Simulation summary

We ran DFT (r2SCAN) on TaNbW4Mo2 [P-4m2] and found that its electron-phonon resistivity at 300 K is 5.5 μΩ-cm. When La2PtS [R-3m] is calculated with hybrid DFT (HSE06), the computed E_g is 0.00 eV.